| formula | space group | method | result |
|---|---|---|---|
| orthorhombic LuNiO₃ | #74 | r2SCAN+U | magnitude of CQ(Ni) 6.60 MHz; highest pure quadrupole resonance frequency of nickel 3.36 MHz |
| tetragonal Al₂CrV₅ | #139 | DFT (r2SCAN) | occupation n_3d per V atom 4.0; occupied V 3d band center relative to the Fermi level -1.76 eV; occupation n_3d per Cr atom 5.2; occupied Cr 3d band center relative to the Fermi level -1.86 eV; occupation n_3p per Al atom 2.5; occupied Al 3p band center relative to the Fermi level -3.14 eV |